Simulation summary

BiCsF₆Tl₂ (space group P2₁/c, monoclinic) by r2SCAN => nearest neighbours (Bi–F) 2.27 Å, nearest neighbours (Tl–F) 2.68 Å, nearest neighbours (Cs–F) 2.91 Å
CeMnO₄Rb₂ (space group P2/m, monoclinic) by HSE06 => theoretical band gap 2.91 eV